v2-sregTM gives the (10-10) surface of CaCd2 [P63/mmc] (10.3 Å film) a DOS within ~0.2 eV of EF of 0.632 states/eV per atom.
HSE06 gives the (110) surface of Ta2WAl [P4/mmm] (4.7 Å film) a DOS within ~0.2 eV of EF of 0.644 states/eV per atom.